Calculated properties

AlICl6 in P21, Te substituting for I, 1 in 6 by PBEsol+D3 => net spin magnetization integrated over the cell 1 μB, largest single-site spin moment (m_max) 0.629 μB